Computed values

aqueous species LaCl(OH)(H2O)7⁺, capped square antiprismatic, singlet | ωB97M-V/SMD//B3LYP-D4 with no outer waters | intrinsic atomic orbital (IAO) charge of the La atom: 1.61 e | net charge on the Cl ligand from IAO population analysis: -0.69 e | IAO charge per coordinated H2O (avg.): 0.09 e | net IAO charge on coordinated hydroxide: -0.59 e | IAO charge on the most positive H: 0.426 e
NH2 overlayer on the Si-terminated (011) face of IrSi (b < a < c axis setting), 1.57 nm² cell | optB88-vdW//rev-vdW-DF2 (remark: not checked against measurements) | integral formation energy per adsorbate at 0.6 nm⁻², NH3(g)/H2(g) references: -0.95 eV | integral formation energy per adsorbate at 2.5 nm⁻², NH3(g)/H2(g) references: -0.88 eV | integral formation energy per adsorbate at 5.1 nm⁻², NH3(g)/H2(g) references: -0.89 eV
Cu_n cluster (n = 2) adsorbed on a 1T-phase PtSe2 monolayer, unreacted with the surface | DFT-PBEsol (remark: the same calculation in r2SCAN+rVV10 missed its lab check) | energy of the heaped or upright form less the flat-lying form: 0.53 eV
clean (10-10)-oriented AlN surface, Al atom (bonded to 3 Cl, and to 2 N and Al of the surface) of intact adsorbed AlCl3, coverage 1.08 per nm² | r2SCAN ΔSCF on r2SCAN+rVV10 geometries (remark: its lab check passed, but had no case like this; at best metastable, as a reacted form is lower) | Al 2p3/2 binding energy shift relative to the substrate peak: 2.73 eV | initial-state component of the Al 2p3/2 binding energy shift with respect to the substrate line: 2.68 eV | screening component of the substrate-referenced aluminum 2p3/2 binding-energy shift: 0.05 eV
gas-phase dissociative ionization e⁻ + SiF(NMe2) → Si(NMe2) + F⁺ + 2 e⁻ | PBE0-D3(BJ)//ωB97X-D3(BJ) (remark: not checked against measurements) | thermochemical threshold E_th(0 K): 23.54 eV
aqueous cleavage of the Si-O bond of Si(OH)-O at a corner of the cage Si4O6, whose other corners bear H (a cluster model of SiO2) by water, 3 further explicit waters, in pure water, associative path | r2SCAN-D4/SMD//B3LYP-D4 (remark: this method missed its lab check) | ΔG(separated reactants → reactant complex) at 25 °C: 8.8 kJ/mol | activation free energy from the separated reactants to the first transition state (Si–O bond formation) at 25 °C: 36.3 kJ/mol | free-energy difference at 25 °C (first intermediate, an adduct, minus separated reactants): 22.9 kJ/mol | G_rel of intermediate 2 (adduct, 25 °C, reference: reactants at infinite separation): 34.3 kJ/mol | free energy of the third transition state (Si-O bond breaking with hydrogen transfer) with respect to the isolated reactants at 25 °C: 50.2 kJ/mol | relative free energy of the product complex (PC) at 25 °C, with the sum of the isolated reactants set to zero: -67.5 kJ/mol
interstitial B at the Σ11 (113)[1-10] symmetric tilt grain boundary in L12 Al3Sc, one solute atom per 1.11 nm² | RPBE (remark: not checked against measurements) | Δ(2γ_int) per solute atom in the Rice-Wang model, solute at its most stable site on either fracture surface (negative = embrittling): 0.13 eV
substitutional O on the N site at the 180° domain wall lying in the (10-10) plane of wurtzite AlN, the zigzag inversion boundary IDB*, at +4% biaxial strain across the polar axis, charge +1, one defect per 94 Å² of wall, wall moving held flat | r2SCAN+rVV10 (remark: not checked against measurements) | total barrier to moving the same area of domain wall with no defect present: 2.007 eV
layered hexagonal (held flat) AlN with Mg on 33.3% of the cation sites and Ta on 16.7% of the cation sites, stress-free, one quasi-random Al24Mg16Ta8N48 cell | r2SCAN+rVV10 | cell volume normalized per cation site: 21.81 Å^3 | ratio of the c to the a lattice parameter: 1.229
gas-phase dissociative ionization e⁻ + TiF4(py) → TiF3(py)⁺ + F + 2 e⁻, py: pyridine | PBE0-D3(BJ)//ωB97X-D3(BJ) (remark: not checked against measurements) | thermochemical threshold E_th(0 K): 11.78 eV
gas-phase dissociative ionization e⁻ + Se(iPr) → Se⁺ + iPr + 2 e⁻ | PBE0-D3(BJ)//ωB97X-D3(BJ) (remark: not checked against measurements) | thermochemical threshold E_th(0 K): 12.26 eV
amorphous 5:1:6 indium-gallium-zinc oxide, O atom (bonded to 1 In and 3 Zn; 3.09 Å from the defect) at an O vacancy holding one H (charge -1; as H on metal; the missing O was bonded to 1 In, 1 Ga and 2 Zn; nearest metals Zn at 2.0 Å, In at 2.1 Å, Zn at 2.3 Å, Ga at 2.4 Å and Zn at 2.9 Å) | DFT-r2SCAN (remark: not checked against measurements; a learned potential made the glass; it may ionize in a larger cell; metals trap two of the electrons, and in HSE06 such forms are almost never as stable as charge +1; without the cell's charged background, about 0.2 eV higher per unit of positive charge; with the core hole its sign may differ) | O 1s XPS binding energy shift (initial-state approximation) referenced to the mean of all O sites in the defect-free film: 0.10 eV | initial-state O 1s core-level binding energy shift relative to the same atom in the defect-free structure: 0.05 eV
antipolar orthorhombic (Pbca) HfO2 doped with 6.25 cat.% Ti, clamped to the polar phase's (111) plane at +3% biaxial strain, in its own lowest orientation, one quasi-random Hf30Ti2O64 cell | DFT (LDA) (remark: not checked against measurements) | ΔE vs. polar Pca21 film: 7.2 meV per formula unit
WF6 adsorbed on a bare GaN(10-10) slab, coverage 1.01 per nm², intact | r2SCAN+rVV10 (remark: not checked against measurements; partly dissociated, with a bond stretched by over 18%) | adsorption energy (negative if bound): -2.60 eV
the reactant complex of the gas-phase abstraction Ir(acac)(CO)2 + OH → Ir(CH3C(O)CHC(CH2)O)(CO)2 + H2O, doublet; acac: acetylacetonate | r2SCAN-D4//ωB97X-D3(BJ) (remark: not checked against measurements) | relative enthalpy ΔH at 298 K (isolated reactants taken as zero): -118.5 kJ/mol
4H-silicon carbide, Se_C, on the hexagonal site of C, net spin 0 μB at charge +2 and 1 μB at charge +1 | DFT-r2SCAN (remark: from an extrapolated curve; such values missed their lab check) | Franck–Condon energy E_FC in final charge state +1, from the ground-state geometry of initial charge state +2: 0.42 eV | Huang–Rhys factor S for relaxation in charge state +1 from the geometry of charge state +2: 9.2
amorphous 1:1:2 indium-gallium-zinc oxide, O atom (bonded to 1 Ga and 3 Zn; 3.40 Å from the defect) at an O vacancy (charge 0; the missing O was bonded to 1 In and 2 Zn; nearest metals In at 1.8 Å, Zn at 1.8 Å, Zn at 2.2 Å, Zn at 2.8 Å and In at 3.4 Å) | DFT-r2SCAN (remark: such values missed their lab check; a learned potential made the glass) | ¹⁷O C_Q: 3.15 MHz | EFG tensor asymmetry: 0.80
AlMe3 adsorbed on bare amorphous InGaZnO4, coverage 0.86 per nm², reacted: split into AlC2H6 (on O and Zn) and CH3 (on In), 1 Al-C bond opened | r2SCAN+rVV10 (remark: not checked against measurements; one small patch, and a learned potential made the glass; counts from the monomer, though the vapour can be largely dimers; other products may be lower) | E_ads for reactive adsorption from the gas phase (negative if exothermic): -3.76 eV
B-segregated Mo(110)/3C-SiC(111) coincidence interface, Si-terminated, most stable interstitial site, one solute atom per 0.84 nm², matched at 6:5 surface cells, rotated by 19.5°, SiC strained by 2.3% and 0.2% | DFT-r2SCAN (remark: not checked against measurements; an idealized interface, with no sites tried inside the SiC) | segregation energy from interstitial solution in bulk molybdenum (negative when the solute is bound): -2.12 eV
the third transition state in the aqueous cleavage of the Ti-O bond of TiF3-OTi(OH)3 (a cluster model of TiO2) by F⁻, 3 further explicit waters, etchant at 1 mol/L, a path on which the metal first binds the new group; at this point: Ti-O breaks | ωB97M-V/SMD//B3LYP-D4 | WBI of the Ti–O bond to the leaving group: 0.04 | IAO charge on the central Ti atom: 1.64 e | net atomic charge of the leaving O from IAO population analysis: -0.78 e
pristine Mo(110), trimethylindium adsorbed on a full inhibitor layer of (dimethylamino)trimethylsilane (bound by SiMe3(NMe2) → SiC5H14N* + ½ H2; 2.0 per nm²), 1.54 nm² cell, gas at 10 Pa | transition-state theory on r2SCAN+rVV10 (remark: not checked against measurements; with estimated vibrations) | log10 of the fractional coverage of physisorbed or chemisorbed intact molecules in equilibrium with the gas at 250 °C, not counting reactions: -8.2
a free-standing (110) film of 6 cation layers cut from tetragonal (P42/nmc) HfO2, indexed on a 3.6 × 3.6 × 5.2 Å cell, with 3 H2O taken up on each face per 26 Å² cell | HSE06 on r2SCAN+rVV10 geometries (remark: not checked against measurements; some molecules are loosely bound and turn easily; the bare film was held to its symmetry; sensitive to the arrangement of H) | shift in bulk-based ionization potential from the bare-slab value (averaged over both surfaces): -2.25 eV
arsenic-doped Si3Ge (P-4m2) containing 1.9×10²⁰ cm⁻³ of substitutional As_Ge (1.56% of that sublattice), ordered alloy, periodic array of neutral dopants, at the undoped r2SCAN lattice, no spin-orbit coupling | DFT-r2SCAN (remark: not checked against measurements) | calculated band gap E_g of the undoped host: 0.553 eV
SiH* → H* + Si* on the Si-terminated (10-12) surface of TaSi2 | RPBE//rev-vdW-DF2 (remark: not checked against measurements) | ΔE_r (each adsorbed species calculated separately): 0.03 eV